[HSE] MgC2 (space group P42/mnm, tetragonal), As-for-Mg substitution, 1/16 substitution (remark: doubtful: the cell's symmetry or starting geometry may have kept it from a lower structure): mean distance from the doped site to its 2 nearest neighbours = 2.233 Å
[HSE] Sc5TiIn6 (space group Immm), (001) surface, 19.9 Å film: density of states within about 0.2 eV of the Fermi level = 0.424 states/eV per atom, spin polarisation near the Fermi level = 19.43 %, largest spin moment on one atom = 1.567 μB
[r²SCAN] FrOsF6 (space group R-3): computed widest gap near the Fermi level = 2.146 eV, computed gap between filled and empty levels = 2.146 eV
[HSE] Ag9Zn2Ga (space group P4/mmm): density of states within about 0.4 eV of the Fermi level = 0.250 states/eV per atom
[GGA-PBEsol] Hf2AlGa5 (space group Cmmm): density of states within about 0.4 eV of the Fermi level = 0.307 states/eV per atom, highest zone-centre vibration of the computed cell = 354.6 cm⁻¹, energy of mixing from HfGa3 and HfAl3 in the I4/mmm structure = 20.30 meV/atom
[PBEsol+D3(BJ)] MgZnGa (space group P-6m2, hexagonal): computed band gap = 0.00 eV
[r²SCAN] PtNi5Al6 (space group Cmmm), neutral C interstitial, 36-atom cell, from the pure elements: formation energy = 2.80 eV
[HSE] YZr2Zn9 (space group C2/m, monoclinic): density of states within about 0.4 eV of the Fermi level = 0.536 states/eV per atom
[GGA-PBEsol] ZrO2(010) surface (space group C2/m, monoclinic), t_film = 16.3 Å: surface energy = 1.37 J/m2; vs experiment: ZrO2 (monoclinic, P21/c): mean surface energy 2.9 J/m² (surface enthalpy, hydrated surface, averaged over facets, calorimetry on nanoparticles)
[rev-vdW-DF2] 1T-SnSe2, Na-for-Sn substitution, 1/9 substitution (remark: doubtful: it includes the strain energy of another functional's geometry): substitution energy = 1.00 eV
[r²SCAN] BaMgBiF (space group P4/nmm, tetragonal), Fe-for-Mg substitution, 1/8 substitution: substitution energy = 2.03 eV
[optB88-vdW] BaMgAuGa2(010) surface (space group Imm2, orthorhombic), t_film = 11.4 Å (remark: doubtful: it includes the strain energy of another functional's geometry): surface energy = 0.89 J/m2
[AM05] Fe4Pt3Ni7 (space group P4/mmm, tetragonal), Mn-for-Ni substitution (site 1 of 4), x_Mn = 14.3%: density of states within about 0.4 eV of the Fermi level = 1.137 states/eV per atom, spin polarisation near the Fermi level = -23.92 %, net spin moment of the cell = 16.6 μB, largest spin moment on one atom = 2.708 μB
[HSE] Ca5In (space group P4/mmm), Mg substituting for In, 1 in 4: substitution energy = 0.79 eV
[HSE] C40 TaSi2(11-20) surface (space group P6422, hexagonal), t_film = 5.6 Å: computed band gap = 0.00 eV; vs experiment: bulk TaSi2 (P6222): band gap 0 eV (a metal, no gap)
[HSE] In3Sb2(10-10) surface (space group P-3m1, trigonal), t_film = 12.7 Å (remark: doubtful): density of states within about 0.2 eV of the Fermi level = 0.247 states/eV per atom